{"formula": "Ga₈TeSe₅S₂", "sg": "P1", "case": "neutral Te antisite on the Ga site (site 6 of 8), 32-atom cell, from the pure elements", "xc": "N12", "remark": "doubtful: it includes the strain energy of another functional's geometry", "ΔEf [eV]": 2.6}